Calculated properties

| Crystal | Space group | Case | Method | Result |
|---|---|---|---|---|
| Ti4ZnInO2 | P-6m2, #187 | -1.2% (10-10) biaxial strain | DFT (r2SCAN) | mean atomic volume 13 Å³/atom |
| PtZnAg2 | P4mm, #99 | keeping the PtAuAg2 lattice | DFT (r2SCAN) | phonon-limited in-plane resistivity ρab at 300 K 5.186 micro-ohm cm; ρph(300 K) along c 5.261 micro-ohm cm; electron-phonon coupling strength λ 0.252; electronic mean free path ℓ at 300 K 20.87 nm |
| RhNiCu | P3m1 | - | optB88-vdW | magnetization M 0.4 μ_B/atom |
| Sr2Pd2Ag | Immm, #71 | - | TPSS | density of states within about 0.2 eV of the Fermi energy 0.337 states/eV per atom |